Calculations on initially bare GaAs(110), after adsorbing 5.9 Cl per nm² (1.35 nm² cell) with r2SCAN+rVV10 (remark: a rebuilt layer, which a real surface needn't reach; from a provisional projection) yield an average ICOHP of the intact Ga–As back bonds before surface modification (lifted surface Ga bonded to 2 added Cl) of -5.55 eV and an ICOHP on the modified surface averaged over the intact backbonds to As neighbors of a raised surface Ga bearing 2 added Cl of -4.73 eV.